formula; system; theory; remark; result
α-quartz germanium oxide; substitutional Hf on the Ge site paired with a vacancy on the O sublattice, +1 charge state, S = 1/2, symmetry close to C1; PBEsol on HSE06 geometries; this charge is never the stable one; "net spin magnetization summed over all Ge sites 0.60 electrons; net spin magnetization summed over all Hf sites 0.00 electrons; net spin magnetization summed over all O sites 0.40 electrons"
bixbyite yttrium(III) oxide; substitutional Ge on the Y site paired with substitutional Zr on the Y site, q = +1, S = 1/2, 6-fold and 6-fold coordinated Y sites with mean O–Y distances of 2.28 and 2.28 Å, approximate C1 symmetry; DD-PBE0 on HSE06 geometries; this charge is never the stable one; "net spin magnetization summed over all Ge sites 0.48 electrons; net spin magnetization summed over all O sites 0.49 electrons; net spin magnetization summed over all Y sites 0.02 electrons; net spin magnetization summed over all Zr sites 0.01 electrons"